When NbWSe4 [P-6m2] is calculated with optB88-vdW, the N(E) within ~0.4 eV of E<sub>F</sub> is 0.410 states/eV per atom.